Computed values

r2SCAN with semicore states predicts that a Zn atom (bonded to 4 O at 1.92 to 2.02 Å) (the lower in coupling of 2 such) in a-InGaZnO₄ cooled at a rate of 270 × 10¹² K/s (defect-free, quenched sample 1) (remark: such values missed their lab check; a learned potential made the glass) has a zinc-67 quadrupolar coupling C_Q of -22.2 MHz.